[PBE0-D3(BJ)] gas-phase reaction SiF3(NEtMe) → SiHF3 + MeN=CHMe (remark: not checked against measurements): HTS − H_reactants at 298 K, single step = 285.0 kJ mol⁻¹, single-step entropy of the transition state relative to the reactants at 298 K and 1 bar = -5 J/(mol K)